vitreous Zn2SiO4, reaction Zn-O + H2O → Zn-OH + H-O of one molecule with one Zn-O bond, at one 1.96 Å bond picked as typical, with the attacked Zn bonded to 4 O, and the leaving O to 1 Si and 2 Zn at angles of 113° and 121° to the bond, before the molecule comes by r²SCAN+rVV10 (remark: a learned potential made the glass) -> Bader charge of the attacked Zn 1.38 e, Bader charge of the leaving O -1.47 e
vitreous InGaZnO4, reaction Zn-O + H2O → Zn-OH + H-O of one molecule with one Zn-O bond, at one 1.98 Å bond picked as typical, with the attacked Zn bonded to 4 O, and the leaving O to 3 Zn and 1 In at angles of 86°, 109° and 114° to the bond, before the molecule comes by r²SCAN+rVV10 (remark: a learned potential made the glass) -> Bader charge of the attacked Zn 1.28 e, Bader charge of the leaving O -1.26 e